Q: What does r2SCAN give for an In atom (bonded to 5 O; 3.58 Å from the defect) at an O vacancy holding two H (charge +2; as one H on metal and a hydroxyl; the missing O was bonded to 2 In and 1 Ga; nearest metals Ga at 1.7 Å, In at 2.0 Å, In at 2.3 Å, In at 3.6 Å and Zn at 4.6 Å) in low-density a-InGaZnO₄ (ρ = 4.75 g/cm³) (remark: such values missed their lab check, which had only other elements; a learned potential made the glass)?
A: The nuclear quadrupole interaction constant C_Q(¹¹⁵In) is 285 MHz and the EFG tensor asymmetry is 0.64.